Computed values

Crystal; Symmetry; Theory; Remark; Calculated band gap [eV]; experimental value
Os1 Sb2 Te1; P-1, triclinic; HSE06; -; 0.76; -
orthorhombic zinc dichloride; -; r²SCAN; -; 4.72; -
double perovskite Ca2FeReO6; -; r2SCAN+U; -; 0.14; band gap = 0.05 eV (monoclinic double perovskite, approximate, below 150 K, photoelectron spectroscopy)
I4 Mg1 Rb2; I4/mmm, tetragonal; r2SCAN+rVV10; -; 3.19; -
MgZrRu2; Fm-3m; PBE; -; 0.00; -
Au3 Bi1 S3; R3c, rhombohedral; HSE06; -; 1.61; -
N4 Pr2 W1; Fd-3m, cubic; r²SCAN; 4f levels left out; 0.25; -
CsCuTe4; P212121; HSE06; -; 1.64; -
Bi2 Cs1 Ga1 O5; C2/m, monoclinic; HSE06; -; 3.36; -
Au1 Cl3 Cs1; C2/m, monoclinic; HSE06; -; 2.18; -
discandium carbide (Sc2C); R-3m, rhombohedral; r²SCAN; -; 0.00; -
Ra2AcTaO6; R3; r2SCANh; -; 4.56; -